Simulation summary

compound & symmetry & system & method & remark & result \\
\hline
Ge-Si bond breaking by H2O, with assistance from NH$_{3}$, in the water-solvated GeH$_{3}$-SiH$_{3}$ cluster model of SiGe & - & 3 additional explicit water molecules, 1 M etchant, direct pathway without adduct formation & r²SCAN-D4/SMD//B3LYP-D4 & this method missed its lab check; the change with temperature is unreliable; rough, as its top isn't a saddle; ωB97M-V's barriers for Ge and SiGe are far above those from measured etch rates & common logarithm of the transition-state theory (TST) rate per bond per second in 1 molar etchant at 80 °C -10.9 \\
GaCl$_{2}$(H$_{2}$O)-PH$_{2}$ + H$_{2}$O$_{2}$ reaction in water (Ga–P bond oxidation, cluster model of GaP) & - & explicit solvation by 3 extra waters, 1 molar etchant, oxidation in more than one elementary step & LC-ωPBE-D3(BJ)/SMD//B3LYP-D4 & this method missed its lab check; B3LYP-D4 and ωB97M-V disagree, so the saddle may be misplaced; the metal has fewer neighbors than in many solids, so may react far more easily than its film; the metal may hold too few waters; ωB97M-V's barriers on metals are below measured ones & common logarithm of the transition-state theory (TST) rate per bond per second in 1 molar etchant at 25 °C -7.4 \\
the reaction CH3CH(CH3)NC(CH3)NC(CH3)CH3* → CH3CH(CH2)NC(CH3)NC(CH3)CH3* + H* on Al-terminated NiAl(100) & - & - & rev-vdW-DF2 & - & transition-state C–H bond length for the bond being broken 1.47 Å; abs(ν$_{imag}$) at the TS, rigid slab 1363 cm-1; q$_{Bader}$(ads) at the TS -2.40 e; E$_{ZPE}$(TS) − E$_{ZPE}$(IS) -0.19 eV \\
hexagonal La$_{2}$O$_{3}$ & No. 164 & F substitutional on O next to a Zr substitutional on La, charge -1, spin 1/2, on the O site with 6 La at a mean 2.73 Å, about C1 symmetry, nucleus: La with 7 O at 2.31 to 2.78 Å, 6.68 Å from the atom with the most spin & r²SCAN on HSE06 geometries & the cell is far too small for this state; the isotropic part lacks core polarization & isotropic hyperfine constant a$_{iso}$ of ¹³⁹La 18.8 MHz; lanthanum-139 axial hyperfine parameter b (with A∥ = a + 2b) -0.34 MHz \\
(-111) surface of β-ZrF$_{4}$ & - & ligand transfer F* + In(CH3)3 → CH3* + InF(CH3)2, which hands CH3 to a top Zr atom (originally bonded to 6 F), lateral cell area of 1.80 nm² & r²SCAN+rVV10 & not checked against measurements; a ligand has nearly transferred in the adsorbed state & adsorption energy E$_{ads}$ prior to reaction, with negative values for exothermic adsorption -0.92 eV \\
Al/Ir(111) (single adatom, B step, triangular microfacet) & - & - & transition-state theory on RPBE with r²SCAN+rVV10's prefactor & the same calculation in r2SCAN+rVV10 missed its lab check on barriers & hopping rate per path along the step edge, at its foot, at 25 °C 1.7e+08 s⁻¹; hopping rate per path along the step edge, at its foot, at 100 °C 1.2e+09 s⁻¹; hopping rate per path along the step edge, at its foot, at 250 °C 1.1e+10 s⁻¹; hopping rate per path along the step edge, at its foot, at 400 °C 3.8e+10 s⁻¹ \\
layer of adsorbed CH$_{3}$C on aluminum-terminated Ni$_{2}$Al$_{3}$ (10-11) & - & simulation cell of 1.21 nm² in the surface plane & optB88-vdW//rev-vdW-DF2 & not checked against measurements; the surface itself rearranges & adlayer formation energy per adsorbate at 9.1/nm², with gaseous CH$_{4}$ and H$_{2}$ as reference states 2.04 eV \\
zinc blende AlAs & - & interstitial F, charge state -1, free-carrier scattering neglected, defect concentration 1 × 10²⁰ cm⁻³ & PBEsol (partly with r²SCAN force constants) + T-matrix and Boltzmann transport & the same calculation in r2SCAN missed its lab check on dopants that give free carriers; the defect's scattering is probably a little low & average phonon-defect relaxation rate 1/τ at 0.5 THz, force-constant change only 0.025 ns⁻¹; average phonon-defect relaxation rate 1/τ at 1 THz, force-constant change only 0.49 ns⁻¹; average phonon-defect relaxation rate 1/τ at 1.5 THz, force-constant change only 5.0 ns⁻¹; average phonon-defect relaxation rate 1/τ at 2 THz, force-constant change only 45 ns⁻¹; average phonon-defect relaxation rate 1/τ at 3 THz, force-constant change only 62 ns⁻¹; average phonon-defect relaxation rate 1/τ at 4 THz, force-constant change only 49 ns⁻¹ \\
a Ge vacancy near the interface of HfO2/SiO2 on Si0.75Ge0.25(001) strained to Si & - & 4.5 Å into the Si0.75Ge0.25 from interface 4, the lower (001) face of Si0.75Ge0.25 against SiO2, at a site bonded to 1 Ge + 3 Si & DFT (r2SCAN) & one site in one model; a nearby site is lower; a lower state of another sort isn't counted; not converged with the cell's size; the same calculation in HSE06 missed its lab check & thermodynamic charge transition level ε(0/-1) referenced to the Si$_{0.75}$Ge$_{0.25}$ valence band maximum 0.21 eV; thermodynamic charge transition level ε(-1/-2) referenced to the Si$_{0.75}$Ge$_{0.25}$ valence band maximum 0.43 eV \\
Zn$_{2}$SnO$_{4}$ (P$_{4122}$) with 12.5% Ta substitution for Zn (3.1×10²¹ cm⁻³) & - & uncharged dopants in a regular array, each next to 6 oxygen atoms, r2SCAN lattice as before doping, point symmetry 1 at the dopant, SOC ignored & TASK on r²SCAN geometries & not checked against measurements; its carriers are neither clearly free nor bound & centroid of the lowest majority-spin Ta d-derived conduction-band level above the VBM 3.46 eV; lower edge of the lowest majority-spin Ta d band in the conduction band relative to the VBM 3.34 eV; upper edge of the lowest majority-spin Ta d band in the conduction band, above the VBM 3.57 eV; occupancy of the lowest majority-spin Ta d level in the conduction band 100 %; Ta-projected weight of the lowest spin-majority Ta d state in the conduction band 73 % \\
P6_3mc ZnO with a substitutional As_Zn concentration of 5.9×10²⁰ cm⁻³ (1.39% of Zn sites) & - & periodic array of neutral dopants, at the undoped r2SCAN lattice, site symmetry m & DFT (r2SCAN) & not checked against measurements; another form is close in energy, and other methods may prefer it & c-axis strain ε$_{c}$ for an unconstrained cell 0.111 %; basal-plane strain upon cell relaxation 0.189 %; solute lattice expansion coefficient (linear strain per solute number density) 2.78 Å3; theoretical strain-only band gap change ΔE$_{g}$ on doping -0.006 eV \\
InF$_{3}$ (01-12) & - & ligand transfer F* + B(CH3)3 → CH3* + BF(CH3)2, which hands CH3 to a top In atom (originally bonded to 6 F), lateral cell area of 1.17 nm² & rev-vdW-DF2//r²SCAN+rVV10 & r2SCAN+rVV10 missed its lab check on barriers & activation energy from the adsorbed state 0.05 eV; transition-state energy vs. reactants at infinite separation -0.29 eV; E$_{a}$,rev (from the adsorbed products) 0.52 eV \\
SiH$_{3}$CH$_{3}$_ad → CH$_{3}$_ad + SiH$_{3}$_ad on Br-precovered TaSi$_{2}$(10-12) (Si-term., 7.9 Br_ad/nm²) & - & simulation cell of 1.53 nm² in the surface plane & r²SCAN+rVV10//rev-vdW-DF2 & the same calculation in rev-vdW-DF2 missed its lab check on clean surfaces' barriers; the layer has a lower arrangement that the search missed; the surface itself rearranges; the layer rearranges into a higher form than its reference, and a lower one may exist; may include a further rebuilding of the surface & transition-state energy relative to the gas-phase reactant 3.95 eV \\
hydroxyl-covered anatase TiO$_{2}$(001) with a terminal OH density of 4.7 × 10¹⁴ cm⁻² & - & Si atom (in C7H20NSi, which has no bond to the surface; bonded to 3 C and N) of reacted SiMe3(NEt2) (turned into C7H20NSi (with H from the slab, with no bond to the surface)), areal coverage of 0.78 per square nanometer & r²SCAN ΔSCF on r²SCAN+rVV10 geometries & its lab check passed, but had no case like this; the real surface's full reconstruction is left out; other products may be lower & BE(Si 2p3/2) relative to E$_{vac}$ of the surface prior to adsorption (single-line experimental calibration) 107.29 eV \\
clean Cu(100) & - & surface Cu atom (bonded to 8 Cu, and to Cl of the adsorbate; level with the adsorbate-free surface's top heavy atom; one of 4 alike) beside the adsorbed product of the step SiH2Cl2 → SiH2Cl* + Cl*, areal coverage of 0.99 per square nanometer & PBEsol ΔSCF on r²SCAN+rVV10 geometries & its lab check passed, but had no case like this; the product may have lower forms & Cu 2p3/2 BE (vs. E$_{F}$, one-point calibration to experiment) 932.51 eV; Cu 2p3/2 binding energy shift relative to the substrate peak -0.30 eV \\
single Fe adatom on α-cristobalite SiO2(101) with 2.4 OSiMe3 and 2.4 OH per nm² & - & without surface reaction & r²SCAN+rVV10 & this method missed its lab check; may include a change of the surface itself; an atom lies within the surface & binding energy relative to the free atom (positive = bound) 0.74 eV \\
hydroxylated α-Al2O3(0001), with 15.3 bridging OH per nm², then modified (added HCl: 0.7 per nm²) & - & recoil ejection of Cl from the surface, kick along the outward normal to the Cl atom, which has no covalent bonds to the surface and is outermost, 1.37 nm² cell at 0 K, one trajectory after a recoil of 6.084 eV & r²SCAN molecular dynamics & - & surface-normal KE of Cl (t = 10.3 fs) 5.51 eV; surface-normal KE of Cl (t = 19.3 fs) 4.85 eV; surface-normal KE of Cl (t = 28.3 fs) 4.33 eV; surface-normal KE of Cl (t = 38.8 fs) 3.86 eV; surface-normal KE of Cl (t = 50.8 fs) 3.45 eV \\
hydroxylated monoclinic HfO2(-111), with 2.3 terminal OH and 2.3 bridging OH per nm² & - & band of the bend of CH bonded to two C and Ru (mixed with the C-C stretch of CH bonded to two C and Ru; the 3rd highest in wavenumber of 6 such; 2 modes per cell) at the reacting site after the step O-H* + RuCp2 → O-Ru(C5H5)* + CpH, 1.3 nm² cell & DFT (PBEsol) & not checked against measurements; the product may have lower forms & integrated IR absorption intensity per cell, polarised along the surface normal 0.0 km/mol \\
freestanding (100)-oriented ZrO$_{2}$ thin film 6 cation layers thick, cut from the ferroelectric orthorhombic Pca2_1 phase & - & polar axis [001], NH$_{3}$-covered surfaces (2 NH$_{3}$/26 Å² each) & PBEsol on r²SCAN+rVV10 geometries & not checked against measurements; the bare film is only metastable & ΔE per adsorbed NH$_{3}$ with respect to the clean film (negative when adsorption is favored) -0.841 eV \\
the transition state of the gas-phase protolysis Rh(NH2)2F4 + NH3 → Rh(NH2)3F3 + HF & - & doublet path & ωB97X-D3(BJ) & spin-contaminated & imaginary frequency magnitude 750 cm-1; net Hirshfeld charge on the first reactant moiety -0.15 e; excess of spin-up over spin-down electrons on the first reactant's atoms 1.00 \\
diffusion of the Si self-interstitial along the coincidence interface of B20 CoSi(001) with bcc Ta(110) & - & 6:15 lattice match, 1° rotation, strains of 2.7% and -3.2% in Ta & DFT (r2SCAN) & this method missed its lab check; an idealized interface; the host has moments that may be an artifact; not relaxed in its magnetic state; the defect's lowest form includes an antisite, and might come apart; r2SCAN probably overstates its magnetism; the interface was relaxed in a higher electronic state & defect formation energy at the boundary minus that of the same defect in bulk CoSi -4.62 eV \\
ordered Hf$_{0.5}$Zr$_{0.5}$O$_{2}$ & No. 7 & Al substitutional on Zr next to a Sc substitutional on Hf, polar orthorhombic phase, Hf and Zr in alternate (001) planes, charge -1, spin 1/2, about C1 symmetry, nucleus: O with 1 Al at 1.98 Å, 1 Zr at 2.04 Å and 1 Hf at 2.13 Å, 2.5 Å from the atom with the most spin & DD-PBE0 on HSE06 geometries & this charge is never the stable one & isotropic ¹⁷O hyperfine constant A$_{iso}$ -14.9 MHz; ¹⁷O dipolar hyperfine coupling T (A∥ = a$_{iso}$ + 2T) -13.4 MHz; ¹⁷O quadrupolar coupling constant C$_{Q}$ -1.39 MHz; N↑ − N↓ in the atom's Voronoi cell 0.077 electrons \\
(CH3)2NNH2 on Me-amd-precovered Rh(111) (2.5 Me-amd/nm²) & - & 1.57 nm² cell, Me-amd: N,N'-dimethylacetamidinate & rev-vdW-DF2 & - & shortest adsorbate-to-substrate N–Rh bond distance 2.13 Å; intra-adsorbate C–N bond length 1.47 Å; intra-adsorbate N–N bond length 1.47 Å \\
Cu substituting for Ni at the coincidence interface of NiAl(110) with two sheets of graphene & - & interfacial area of 1.04 nm² per solute, 9:20 surface-cell matching, rotated 30°, strains of 0.8% and -1.2% applied to the graphene & RPBE+D4 & not checked against measurements; an idealized interface, with no sites tried inside the graphene & segregation energy at the most stable site, relative to a substitutional site in bulk NiAl (negative = favorable segregation) -0.31 eV \\
amorphous multicomponent oxide with In, Ga and Zn cations in a mole ratio of 1:3:6 & - & O atom (bonded to 1 Ga and 2 Zn; 2.74 Å from the defect) at interstitial H (charge +1; as a hydroxyl; nearest metals Zn at 2.3 Å, Ga at 2.5 Å, Ga at 2.6 Å, Zn at 2.7 Å and Ga at 3.1 Å) & LAK on r²SCAN geometries & such values missed their lab check; a learned potential made the glass & ¹⁷O QCC (C_Q) 4.78 MHz \\
wurtzite AlN & P63mc & Be on Al's site next to Zr on Al's site, charge +1, spin 1/2, about C1 symmetry, nucleus: N with 3 Al at 1.88 to 1.89 Å, with the most spin & hybrid DFT (HSE06) & - & ¹⁴N principal hyperfine coupling constant (smallest in magnitude) -13.0 MHz; ¹⁴N HFC principal value A$_{ii}$ (second largest in magnitude) -13.0 MHz; ¹⁴N HFC tensor principal value of greatest magnitude 93.6 MHz; core contribution to A$_{iso}$(¹⁴N) -35.3 MHz \\
amorphous multicomponent oxide with In, Ga and Zn cations in a mole ratio of 1:4:1 & - & O atom (bonded to 3 Ga and 1 Zn; 3.29 Å from the defect) at interstitial H (charge +1; as a hydroxyl; nearest metals Ga at 2.3 Å, Zn at 2.4 Å, Zn at 2.4 Å, Ga at 2.7 Å and Ga at 3.0 Å) & DFT (r2SCAN) & such values missed their lab check; a learned potential made the glass & ¹⁷O QCC (C_Q) -2.59 MHz; EFG asymmetry parameter η 0.55 \\
freestanding (010)-oriented ZrO$_{2}$ thin film 6 cation layers thick, cut from the ferroelectric orthorhombic Pca2_1 phase & - & polar axis along c, 2×1 cell, no passivation, 2 Zr replaced by La with 1 vacant O site(s) per 54 Å² cell, dopants in the middle layers & r²SCAN+rVV10 & not checked against measurements; the doped film is only metastable & energy to incorporate lanthanum from hexagonal La$_{2}$O$_{3}$ while expelling monoclinic ZrO$_{2}$ 0.007 eV per La; absolute change on doping in the vacuum-level difference between the two faces 0.64 eV \\
amorphous ternary oxide containing gallium and zinc in a mole ratio of 2 to 1 & - & O atom (bonded to 2 Ga and 1 Zn at 1.84 to 1.93 Å), melt-quench model no. 4, without defects & LAK on r²SCAN geometries & such values missed their lab check; a learned potential made the glass & ¹⁷O QCC (C_Q) 5.19 MHz \\
Ti & No. 194 & vacancy-trapped phosphorus, P in 12-fold Ti coordination & PBEsol on rescaled r²SCAN geometries & not checked against measurements & interstitial P–vacancy binding energy without zero-point correction (positive = attractive) 3.22 eV; E$_{b}$(P–vacancy) for interstitial P (positive = bound, incl. r²SCAN ZPE) 3.25 eV \\
Sb substitution for Si at the (114)[1-10] symmetric tilt GB in C11b-type WSi$_{2}$ & - & solute swapped for a Si atom 3.1 Å from the plane of the boundary, one per 0.82 nm² of boundary area & DFT (r2SCAN) & not checked against measurements & energy change on moving the solute from a substitutional site in bulk WSi$_{2}$ to the segregation site -0.20 eV \\
amorphous ternary oxide containing indium and zinc in a mole ratio of 2 to 1 & - & In atom (bonded to 5 O; to 6 O without the defect; 2.42 Å from the defect) at an O vacancy holding two H (charge +2; as one H on metal and a hydroxyl; the missing O was bonded to 4 In; nearest metals In at 1.9 Å, In at 2.4 Å, In at 2.5 Å, In at 2.9 Å and Zn at 3.5 Å) & LAK on r²SCAN geometries & such values missed their lab check, which had only other elements; a learned potential made the glass & ¹¹⁵In nuclear quadrupole coupling constant (C_Q) 171 MHz \\